First-principles data

LDA predicts that potarite (HgPd) has an average DOS within approximately ±0.4 eV of the Fermi level of 0.290 states/eV per atom.
PBEsol predicts that the (0 0 1) monoclinic Pt2La5 surface (No. 15) (thickness t = 10.8 Å) has an average DOS within approximately ±0.2 eV of the Fermi level of 1.286 states/eV per atom.
PBEsol gives Sr5MgZn2 (Fmmm) an average DOS within approximately ±0.4 eV of the Fermi level of 1.122 states/eV per atom.
optB88-vdW predicts that trigonal ordered Ta0.2Nb1.8C (No. 156) has an average DOS within approximately ±0.4 eV of the Fermi level of 0.486 states/eV per atom.
PBEsol gives a neutral Co vacancy defect (Vac(Co)) in tetragonal CoMn2Si (No. 139) (32-atom supercell) (remark: doubtful) an average DOS within approximately ±0.4 eV of the Fermi level of 0.675 states/eV per atom, a spin polarization near EF of 72.97 %, a net μ_spin per cell of 21 Bohr magnetons and a max. atomic spin moment ms of 2.668 Bohr magnetons.
PBEsol predicts that a neutral Rh vacancy (next to 6 Rh and 6 Ru) in Ru4Rh5 (I4/mmm) (27-atom cell, Rh-rich) has a formation energy E_f of 2.76 eV.
SevenNet-0 (machine-learned potential) gives monoclinic In4SrBaO8 (No. 6) a V/N of 15.9 A^3/atom.
PET-OMat-S+D3(BJ) (machine-learned potential) predicts that a neutral native Ga interstitial (Ga(i)) in triclinic GaIn3As3Sb (No. 1) (32-atom cell, chemical potentials of the pure elements) has a formation energy E_f of 1.30 eV.
r2SCAN predicts that the (0 0 1) orthorhombic GaBiO3 surface (No. 62) (thickness t = 10.8 Å) (remark: doubtful: the cells may differ in a second way, such as a distortion that only some of them made, so their differences needn't come from the stated change) has a specific surface energy of 0.53 J m-2.
r2SCAN predicts that orthorhombic In3Mg2Ca3 (No. 71) has an average DOS within approximately ±0.2 eV of the Fermi level of 0.375 states/eV per atom.
PBEsol gives the (11-20) trigonal SnCa2Te3 surface (No. 164) (thickness t = 13.4 Å) an E_vac − E_CBM of 3.18 eV.
LDA gives a two-dimensional crystal of tetragonal AcSbOSe2 (No. 129) (1L) an ionization potential (IP) of 5.17 eV.
MACE-MPA-0 (machine-learned potential) gives the (0 1 0) orthorhombic Ru3TiSc2Si3 surface (No. 38) (thickness t = 5.8 Å) a specific surface energy of 2.02 J m-2.
r2SCAN gives a Pd substitutional (Pd(Fe)) in bcc Fe (No. 229) (on 1 of 32 sublattice sites) an a of 2.877 Å, a mean dopant–neighbour distance over the 8 closest atoms of 2.543 Å and an atomic volume change ΔΩ/Ω0 of 1.016 %.
r2SCAN gives Mn substituting for Ta in TaP (I41md) (1 in 18) an a of 3.319 Å, a c lattice constant of 11.41 Å, a mean dopant–neighbour distance over the 6 closest atoms of 2.524 Å and an atomic volume change ΔΩ/Ω0 of -0.320 %.
SG4 predicts that a neutral Sc vacancy defect (Vac(Sc)) in monoclinic Al4ScLa (No. 12) (36-atom supercell) has an average DOS within approximately ±0.4 eV of the Fermi level of 0.570 states/eV per atom.
r2SCAN predicts that monoclinic TiHf6C5N2 (No. 8) has an average DOS within approximately ±0.4 eV of the Fermi level of 0.181 states/eV per atom.
PBEsol gives the (1 1 0) monoclinic SnCuSbSe3 surface (No. 11) (thickness t = 10.7 Å) an E_vac − E_CBM of 4.06 eV.
Experimentally, undoped TiO2 (anatase, I41/amd) has a band gap of 3.3 eV (approximate value). PBEsol+SOC gives a Rh-on-Ti substitution (Rh(Ti)) in anatase TiO2 (on 1 of 10 sublattice sites) (remark: doubtful: the moment doesn't fit the electron count, so bands are partly filled on this k-mesh) a calculated width of the largest electronic gap close to EF of 1.223 eV and a calculated occupied-unoccupied gap of 0.093 eV.
r2SCAN predicts that a Ru-on-Zr substitution (Ru(Zr)) in rocksalt ZrN (No. 225) (12.5% Ru doping) has an average DOS within approximately ±0.4 eV of the Fermi level of 0.338 states/eV per atom.
PBEsol+SOC gives a Gd-on-Y substitution (Gd(Y)) in rhombohedral InPd4Sc2Y (No. 166) (on 1 of 4 sublattice sites) an average DOS within approximately ±0.4 eV of the Fermi level of 0.599 states/eV per atom, a net μ_spin per cell of 7.197 Bohr magnetons, a max. atomic spin moment ms of 6.780 Bohr magnetons and a highest atom-resolved orbital moment mL in absolute value of 0.036 Bohr magnetons.
r2SCAN gives a Fe-on-Al substitution (Fe(Al)) in tetragonal Al2ScN3 (No. 119) (on 1 of 10 sublattice sites) a net μ_spin per cell of 5 Bohr magnetons and a max. atomic spin moment ms of 3.676 Bohr magnetons.
SevenNet-l3i5 (machine-learned potential) gives a neutral Ag vacancy (site 1 of 2) in SrAg2SnS3Se (P1) (32-atom cell, from the pure elements) a formation energy E_f of 0.15 eV.
r2SCAN gives a (110) film of Mn4FePtNi4 (about 9 Å thick (on the ordered crystal's own axes), with Pd for the outermost Mn) a work function Φ of 4.46 eV.